Calculated properties

## Sn7Si in R3m, +1.5% biaxial strain in the (11-20) plane, other dimensions held
MS-PBEl results
DOS near E_F (about ±0.2 eV): 0.069 states/eV per atom

## chalcopyrite CuTe2Tl
DFT-LDA results
DOS near E_F (about ±0.2 eV): 0.110 states/eV per atom

## Al2Y in I4/mmm
WC+SOC results
DOS near E_F (about ±0.2 eV): 0.737 states/eV per atom

## ordered Ge0.7Sn0.3 in Imm2
vdW-DF3-opt2 results
DOS near E_F (about ±0.2 eV): 0.087 states/eV per atom